Simulation summary

When an H atom (of a hydroxyl; nearest O at 1.003 and 1.65 Å; its O has Ga at 1.90 Å (which has 4 O), Ga at 1.98 Å (3 O)) at interstitial H (charge -1; as a hydroxyl; nearest metals Ga at 2.5 Å, Ga at 2.7 Å, In at 2.8 Å, In at 3.0 Å and Ga at 3.2 Å) in amorphous multicomponent oxide with In, Ga and Zn cations in a mole ratio of 2:3:1 is calculated with HSE06 on r²SCAN geometries (remark: such values missed their lab check, which had only other elements; a learned potential made the glass; it may ionize in a larger cell; metals trap two of the electrons, and in HSE06 such forms are almost never as stable as charge +1), the ²H quadrupole coupling C_Q (eQV_zz/h) is 0.193 MHz and the EFG asymmetry parameter η is 0.07.
When an H atom (neighbours Zn at 1.67 Å (which has 3 O), Zn at 1.67 Å (1 O); nearest O at 2.45 and 2.85 Å) at an O vacancy holding one H (charge -1; as H on metal; the missing O was bonded to 1 In and 2 Zn; nearest metals Zn at 1.2 Å, In at 1.9 Å, Zn at 2.1 Å, Ga at 3.1 Å and Zn at 3.7 Å) in low-density amorphous structure of InGaZnO4 at 5.53 grams per cubic centimetre is calculated with r2SCAN meta-GGA (remark: such values missed their lab check, which had only other elements; a learned potential made the glass; metals trap two of the electrons, and in HSE06 such forms are almost never as stable as charge +1; includes a lasting rearrangement of the glass), the ²H quadrupole coupling C_Q (eQV_zz/h) is 0.054 MHz and the EFG asymmetry parameter η is 0.53.
When an H atom (neighbours In at 1.97 Å (which has 4 O), In at 2.01 Å (5 O); nearest O at 2.77 and 2.91 Å) at an O vacancy holding one H (charge -1; as H on metal; the missing O was bonded to 3 In; nearest metals In at 2.1 Å, In at 2.2 Å, In at 2.4 Å, Ga at 2.9 Å and In at 3.5 Å) in amorphous multicomponent oxide with In, Ga and Zn cations in a mole ratio of 10:1:1 is calculated with HSE06 on r²SCAN geometries (remark: such values missed their lab check, which had only other elements; a learned potential made the glass; it may ionize in a larger cell; metals trap two of the electrons, and in HSE06 such forms are almost never as stable as charge +1; includes a lasting rearrangement of the glass), the ²H quadrupole coupling C_Q (eQV_zz/h) is 0.042 MHz and the EFG asymmetry parameter η is 0.38.
We ran r2SCAN meta-GGA on an H atom (of a hydroxyl; nearest O at 1.004 and 1.64 Å; its O has Zn at 2.04 Å (which has 4 O), In at 2.17 Å (4 O), In at 2.35 Å (6 O)) at an O vacancy holding two H (charge +2; as one H on metal and a hydroxyl; the missing O was bonded to 2 In and 2 Zn; nearest metals Zn at 2.0 Å, In at 2.1 Å, In at 2.6 Å, Zn at 3.0 Å and Zn at 3.0 Å) in a-In-Zn-O (cation ratio In:Zn = 1:2) (remark: such values missed their lab check, which had only other elements; a learned potential made the glass) and found that its ²H quadrupole coupling C_Q (eQV_zz/h) is 0.187 MHz and its EFG asymmetry parameter η is 0.06.